harmonic transition-state theory on r2SCAN+rVV10//rev-vdW-DF2 predicts that H transfer from adsorbed SiHN(CH₃)₂ to the Mo/Si-terminated tetragonal MoSi₂(110) surface to give SiN(CH₃)₂* and H* (remark: the same calculation in rev-vdW-DF2 missed its lab check on barriers) has a 200 °C forward rate constant, log10(k/s⁻¹) of 12.0, a 300 °C forward rate constant, log10(k/s⁻¹) of 12.3, a 400 °C forward rate constant, log10(k/s⁻¹) of 12.6 and a base-10 logarithm of the per-site reverse rate constant in s⁻¹ at 300 °C and unit coverages of 13.1. PBEsol gives Pd 5-atom cluster supported on TiN(111) with a complete O layer occupying the next layer of N sites (unreacted with the surface) (remark: the same calculation in r2SCAN+rVV10 missed its lab check; an idealized termination) an energy change on going from the flat-lying to the heaped or upright form of -1.26 eV.